DFT results

Within DFT-HSE06, KNaB2Te2O10 [Pna21] is found to have a computed min. direct gap of 4.32 eV.

iron(III) arsenate [P3₁21] was studied in r2SCAN+U, where its computed min. direct gap equals 3.26 eV and its bandgap calculated with spin–orbit coupling (SOC) equals 3.25 eV.